DFT results

Au6Cu in P4/mmm was studied in SOGGA, where its DOS near EF (about ±0.2 eV) equals 0.287 states/eV per atom.
Within SevenNet-0 (machine-learned potential), Cu3Ge in Pm-3m is found to have a heat of formation of -0.01 eV/atom.
Within DFT (LDA), MgCd2Te3 in Cmc2_1 is found to have a calculated energy band gap of 1.03 eV.
A15 V3Al was studied in DFT-HSE06, where its DOS near EF (about ±0.2 eV) equals 0.676 states/eV per atom, its spin polarization near the Fermi level equals -59.27 % and its highest spin moment of any atom equals 0.556 Bohr magnetons.
Within sX-LDA, BiAsSe3 in R3m is found to have a calculated direct gap Eg,dir of 0.540 eV and a reciprocal of the direction-averaged inverse hole effective mass of 0.598 m₀.
TiMoGeC3 in P3m1 ((0001) in-plane biaxial strain of -1.6%) was studied in DFT-PBEsol, where its DOS near EF (about ±0.4 eV) equals 0.198 states/eV per atom, its energy relative to the unstrained structure equals 7.126 meV/atom and its average in-plane stress (tensile positive) equals -5.533 GPa.
PdAl2 in Fm-3m was studied in MEAM (force field) (remark: without LO-TO splitting), where its highest optical phonon frequency at Γ equals 334 1/cm.
Within PET-OMat-S (machine-learned potential), MnAu5 in P-62m (shear strain of +6.75% between the [0001] and [1-100] directions) (remark: without LO-TO splitting) is found to have a highest optical phonon frequency at Γ of 164 1/cm.
In2Sc5TiAg4 in I4/mmm was studied in DFT-PBEsol, where its bulk modulus B0 equals 88 GPa.
Within DFT-PBEsol, LaAuAs in I4_1md is found to have a DOS near EF (about ±0.2 eV) of 0.574 states/eV per atom.
SrMgAl4 in P6/mmm (+1% [11-20] uniaxial strain) was studied in DFT-r2SCAN (remark: doubtful: the k-mesh, or the interpolation on it, may be too coarse), where its mean atomic volume equals 22.5 Å³ per atom.
K5AuO2Te in P4/mmm was studied in MACE-MPA-0+D3(BJ) (machine-learned potential), where its heat of formation equals -1.17 eV/atom.
Within vdW-DF3-opt1, CdMg3Se2STe in Cm is found to have an effective mass of electrons of 0.18 m₀.
SnSi4C5 in P3m1 was studied in GFN1-xTB (tight binding), where its reciprocal of the direction-averaged inverse hole effective mass equals 1.170 m₀.
Co2NiAl in P4/mmm (external pressure of 12 GPa) was studied in DFT-HSE06, where its mean atomic volume equals 10.9 Å³ per atom.
Ta2NbN3 in Amm2 was studied in HISS, where its DOS near EF (about ±0.4 eV) equals 0.023 states/eV per atom.